Within MN15-L, La2Sc3P4As in Imm2 (+2.4% biaxial strain in the (010) plane) is found to have a density of electronic states g(E) within roughly 0.2 eV on either side of the Fermi level of 0.069 states/eV per atom. Pd$_3$Au in I4/mmm, tetragonal was studied in LDA (VWN), where its density of electronic states g(E) within roughly 0.2 eV on either side of the Fermi level equals 1.661 states/eV per atom and its average Fermi velocity equals 2.358 10⁵ m/s. Mg2AuIn in P4/mmm was studied in HSE, where its density of electronic states g(E) within roughly 0.2 eV on either side of the Fermi level equals 0.287 states/eV per atom and its average Fermi velocity equals 13.00 10⁵ m/s. Within DFT-LDA, BaPdGe$_3$ in I4mm, tetragonal (pressure: 0.5 GPa) is found to have a density of electronic states g(E) within roughly 0.2 eV on either side of the Fermi level of 0.365 states/eV per atom. CaMgAu$_2$Sn in I-4m2, tetragonal was studied in optB86b-vdW, where its density of electronic states g(E) within roughly 0.2 eV on either side of the Fermi level equals 0.550 states/eV per atom. Within AM05, YZr2N3 in I4/mmm (+0.5% biaxial strain in the (001) plane) is found to have a density of electronic states g(E) within roughly 0.2 eV on either side of the Fermi level of 0.269 states/eV per atom, a total energy per atom referenced to zero strain of 0.877 meV/atom and an average in-plane stress (tensile positive) of 2.639 GPa. Within GGA-PBEsol, Ag2Fe2SeTe3 in C2 (remark: not the ground state) is found to have a density of electronic states g(E) within roughly 0.2 eV on either side of the Fermi level of 1.207 states/eV per atom, a degree of spin polarisation around E$_F$ of -44.70 % and a highest spin moment of any atom of 2.455 μ_B. Within WC, ScAlGe in I4/mmm is found to have a density of electronic states g(E) within roughly 0.2 eV on either side of the Fermi level of 0.415 states/eV per atom. Mn$_4$GaAl in Cmmm, orthorhombic (under biaxial strain of -3.6% in the (001) plane, other dimensions fixed) was studied in r2SCAN+rVV10, where its density of electronic states g(E) within roughly 0.2 eV on either side of the Fermi level equals 0.882 states/eV per atom, its total energy per atom referenced to zero strain equals 56.59 meV/atom and its average in-plane stress (tensile positive) equals -24.83 GPa. BaSi$_2$ in P-3m1, trigonal (in the unit cell of CaSi$_2$) was studied in GGA-PBEsol, where its density of electronic states g(E) within roughly 0.2 eV on either side of the Fermi level equals 0.352 states/eV per atom and its average Fermi velocity equals 5.990 10⁵ m/s. Within WC, PdCu$_4$Sn in F-43m, cubic is found to have a density of electronic states g(E) within roughly 0.2 eV on either side of the Fermi level of 0.484 states/eV per atom. B2 YAg was studied in HSE, where its density of electronic states g(E) within roughly 0.2 eV on either side of the Fermi level equals 0.535 states/eV per atom and its average Fermi velocity equals 6.799 10⁵ m/s. TiV$_2$MoSe$_6$ in R3, rhombohedral was studied in TASK, where its density of electronic states g(E) within roughly 0.2 eV on either side of the Fermi level equals 0.355 states/eV per atom, its degree of spin polarisation around E$_F$ equals 100 % and its highest spin moment of any atom equals 2.504 μ_B. GeSe in Cmcm, orthorhombic (in the unit cell of GeTe) was studied in r2SCAN+rVV10, where its density of electronic states g(E) within roughly 0.2 eV on either side of the Fermi level equals 0.107 states/eV per atom. 1T-PtTe$_2$ (-2.4% (0001) biaxial strain) was studied in v2-sregTM, where its density of electronic states g(E) within roughly 0.2 eV on either side of the Fermi level equals 0.346 states/eV per atom and its average Fermi velocity equals 4.456 10⁵ m/s. Nb$_2$Ru in P-3m1, trigonal (pressure: 8 GPa) was studied in HISS, where its density of electronic states g(E) within roughly 0.2 eV on either side of the Fermi level equals 0.284 states/eV per atom. Within r2SCAN+SOC, FePdP in P4/nmm, tetragonal is found to have a density of electronic states g(E) within roughly 0.2 eV on either side of the Fermi level of 0.571 states/eV per atom, a highest spin moment of any atom of 1.062 μ_B and a magnitude of the largest atomic orbital magnetic moment of 0.016 μ_B. Within GGA-PBEsol, PbSn$_2$ZnTe$_4$ in C2/m, monoclinic (in the unit cell of CdSn$_2$ZnTe$_4$) is found to have a density of electronic states g(E) within roughly 0.2 eV on either side of the Fermi level of 0.233 states/eV per atom. Ta$_2$Pd in I4/mcm, tetragonal was studied in HSE, where its density of electronic states g(E) within roughly 0.2 eV on either side of the Fermi level equals 0.704 states/eV per atom. MgLaSn in I4/mmm, tetragonal was studied in HSE, where its density of electronic states g(E) within roughly 0.2 eV on either side of the Fermi level equals 0.411 states/eV per atom. Within GGA-PBEsol, YZr$_2$B$_6$ in P6/mmm, hexagonal is found to have a density of electronic states g(E) within roughly 0.2 eV on either side of the Fermi level of 0.171 states/eV per atom, a Voigt–Reuss–Hill shear modulus of 216.9 GPa, a Hill-averaged Young's modulus of 491.1 GPa, a stiffness matrix element C11 of 521.1 GPa, a stiffness matrix element C12 of 46.34 GPa and a stiffness matrix element C13 of 114.5 GPa. Within optB88-vdW, AgLaSn in P6$_3$/mmc, hexagonal is found to have a density of electronic states g(E) within roughly 0.2 eV on either side of the Fermi level of 0.298 states/eV per atom. Within GGA-PBEsol, Hf$_2$Cr$_3$Pt in R-3m, rhombohedral is found to have a density of electronic states g(E) within roughly 0.2 eV on either side of the Fermi level of 1.175 states/eV per atom, a Voigt–Reuss–Hill shear modulus of 79.00 GPa, a Hill-averaged Young's modulus of 211.3 GPa, a stiffness matrix element C11 of 312.9 GPa, a stiffness matrix element C12 of 181.5 GPa and a stiffness matrix element C13 of 156.8 GPa. Sc2TiInO in P4/mmm (on the lattice of Sc2TiAlO) was studied in HSE, where its density of electronic states g(E) within roughly 0.2 eV on either side of the Fermi level equals 0.452 states/eV per atom, its degree of spin polarisation around E$_F$ equals 2.73 % and its highest spin moment of any atom equals 0.808 μ_B.